According to GGA-PBEsol, MnIrTe4 (P-3m1) has a bulk modulus K of 52 GPa.

According to r2SCAN+rVV10, Ni3CrO4(SeO4)2 (#2) has a net spin moment of 0.00 μ_B/atom.

According to r²SCAN, Mg3Ag (#194) has a bulk modulus K of 53 GPa.

At the r2SCAN+rVV10 level, the (010) face of KBaCuTeO6 (#44) shows an E_surf of 0.55 J/m².

According to r²SCAN, Y2Hf2N3F2 (R-3m) has a cell volume per atom of 13.2 A^3/atom.

According to r2SCAN+rVV10, Ca3Pb4S7 (#12) has a cell volume per atom of 24.9 A^3/atom.

At the r²SCAN level, the (112) face of Pd5Hg2Sn (#123) (slab: large) shows a ΔE_H* (r2SCAN) of -0.59 eV, a ΔE_S* (r2SCAN) of -0.99 eV and a r2SCAN adsorption energy of H relative to that of S of 0.40 eV.

At the r²SCAN level, the (150) surface of TaGa (Cmcm) shows a work function of 3.93 eV.